Simulation summary

The (110) surface of NbV2Mo [P4/mmm] (4.3 Å film) was studied in HSE12 (remark: doubtful: it includes the strain energy of another functional's geometry), where its surface energy γ equals 2.75 J m⁻².
Within DFT (PBEsol), a (100) slab of WMo2Al8 [C2/m] (4.5 Å film) is found to have a surface energy γ of 2.23 J m⁻².
A (11-20) slab of Ti6GaN [R-3] (11.5 Å film) was studied in DFT (r2SCAN), where its surface energy γ equals 2.33 J m⁻².
Within DFT (PBEsol), a (110) slab of Au5Ag4Zn4 [I4/m] (21.3 Å film) is found to have a surface energy γ of 1.15 J m⁻².
A (100) slab of Pb2SeTe [I4_1/amd] (9.4 Å film) was studied in DFT (PBEsol), where its surface energy γ equals 0.23 J m⁻².
Within PET-OMat-S+D3(BJ) (machine-learned potential), the (100) surface of Cu2CdGeS4 [I-42m] (10.9 Å film) is found to have a surface energy γ of 1.03 J m⁻².
A (010) slab of UAg2Tl2Se4 [C2/m] (4.2 Å film) was studied in PET-OMat-S (machine-learned potential), where its surface energy γ equals 0.32 J m⁻².
A (10-10) slab of ScIn2N3 [P-3m1] (5.6 Å film) was studied in DFT (PBEsol), where its surface energy γ equals 2.50 J m⁻².
A (11-20) slab of GaB2P2Sb [P3m1] (3.6 Å film) was studied in hybrid DFT (HSE06) (remark: doubtful: it includes the strain energy of another functional's geometry), where its surface energy γ equals 0.63 J m⁻².
A (001) slab of B1 yttrium antimonide (18.4 Å film) was studied in HSE12 (remark: doubtful: it includes the strain energy of another functional's geometry), where its surface energy γ equals 0.59 J m⁻².
A (010) slab of SrNi2ZnF8 [Cmmm] (10.5 Å film) was studied in r²SCAN+rVV10, where its surface energy γ equals 0.55 J m⁻².
The (11-20) surface of ZrAgAl [P63/mmc] (4.5 Å film) was studied in rev-vdW-DF2 (remark: doubtful: it includes the strain energy of another functional's geometry), where its surface energy γ equals 1.49 J m⁻².